With PBE0-D3(BJ)//ωB97X-D3(BJ), we obtain for the reaction CHF<sub>3</sub>(g) → CHF<sub>2</sub>(g) + F(g) (remark: not checked against measurements) a bond dissociation energy D_0 of 5.28 eV.

With B2GP-PLYP-D3(BJ)//ωB97X-D3(BJ), we obtain for the gas-phase dissociation GeMe3Br → GeMe3 + Br (remark: not checked against measurements) a bond dissociation energy D_0 of 3.89 eV.